Calculated properties

1. tetragonal carbon dioxide (P42/mnm, no. 136), under an applied pressure of 4 GPa: DD-r2SCANH calculated smallest direct gap 12.35 eV